First-principles data

- reaction Ti(N(CH3)2)2Cl2* → Ti(N(CH3)2)Cl2* + N(CH3)2* on Al-terminated γ-TiAl(110) precovered with 3.7 N(CH3)2 per nm², 1.37 nm² cell: optB88-vdW//rev-vdW-DF2 (remark: the same calculation in rev-vdW-DF2 missed its lab check on clean surfaces' barriers; the layer rearranges into a higher form than its reference, and a lower one may exist; it binds differently on the clean surface) ΔE_TS relative to the clean surface (gas-phase reference for both) 3.48 eV
- loss of an H atom from surface-bound Mo((CH₃)₃CN)2(N(CH₃)₂)2, leaving Mo((CH₃)₃CN)2(CH₃NCH₂)(N(CH₃)₂)* and H* on Mo(110) with a 24.0 B/nm² precoverage, 1.75 nm² cell: rev-vdW-DF2 (remark: this method missed its lab check on clean surfaces' barriers; the search may have missed a lower arrangement of the layer; the clean surface's cell may differ in width) ΔE_TS relative to the clean surface (gas-phase reference for both) 0.83 eV
- reaction Ir(C2H4)2(acac)* → Ir(C2H4)(acac)* + C2H4* on Ir(211) precovered with 1.6 acac per nm², 1.82 nm² cell, acac: acetylacetonate: r2SCAN+rVV10//rev-vdW-DF2 (remark: the same calculation in rev-vdW-DF2 missed its lab check on clean surfaces' barriers; the layer has a lower arrangement that the search missed; the barrier may be too high, as the path starts above the reactants' lowest state; the layer rearranges into a higher form than its reference, and a lower one may exist; the search may have missed a lower arrangement of the layer; DFT didn't follow the whole path; the clean surface's value is doubtful) ΔE_TS relative to the clean surface (gas-phase reference for both) 1.55 eV
- the reaction RhCp(CO)2* → Rh(cyclo[CCHCHCHCH])(CO)2* + H* on Rh(211) precovered with 7.9 O per nm², 1.78 nm² cell: rev-vdW-DF2 (remark: this method missed its lab check on clean surfaces' barriers; the layer rearranges into a higher form than its reference, and a lower one may exist; the clean surface was searched harder than the layer) ΔE_TS relative to the clean surface (gas-phase reference for both) 2.95 eV
- reaction Si2Cl6* → 2 SiCl3* on Si-terminated C54-TiSi2(111) precovered with 3.3 (Cp) per nm², 1.82 nm² cell: rev-vdW-DF2 (remark: this method missed its lab check on clean surfaces' barriers; only an estimate, as no saddle converged; the clean surface's cell may differ in width; the clean surface's value is doubtful; it binds differently on the clean surface) ΔE_TS relative to the clean surface (gas-phase reference for both) 1.35 eV
- splitting of surface-bound MoBr₄ into adsorbed MoBr₃ and one bromine adatom on the silicon-terminated (112) face of tetragonal MoSi₂ precovered with 8.1 chlorine atoms per square nanometer, 1.24 nm² cell: RPBE//rev-vdW-DF2 (remark: the layer has a lower arrangement that the search missed; the saddle has no imaginary mode on a rigid slab; the surface itself rearranges; the layer rearranges into a higher form than its reference, and a lower one may exist; may include a further rebuilding of the surface; it binds differently on the clean surface) ΔE_TS relative to the clean surface (gas-phase reference for both) 5.15 eV
- reaction Pt(CH3)3(Cp)* → Pt(CH3)2(Cp)* + CH3* on Si-terminated PtSi(011) (axes b < a < c) precovered with 5.7 I per nm², 1.58 nm² cell: r2SCAN+rVV10//rev-vdW-DF2 (remark: the same calculation in rev-vdW-DF2 missed its lab check on clean surfaces' barriers; the surface itself rearranges; it binds differently on the clean surface) ΔE_TS relative to the clean surface (gas-phase reference for both) 1.30 eV
- surface reaction SiH₂I₂* → SiH₂I* + I* on silicon-terminated CoSi₂(111) precovered with 1.3 iPr-amd/nm², 1.49 nm² cell, iPr-amd: N,N'-diisopropylacetamidinate: r2SCAN+rVV10//rev-vdW-DF2 (remark: the same calculation in rev-vdW-DF2 missed its lab check on clean surfaces' barriers; the clean surface's cell may differ in width; it binds differently on the clean surface) ΔE_TS relative to the clean surface (gas-phase reference for both) -0.02 eV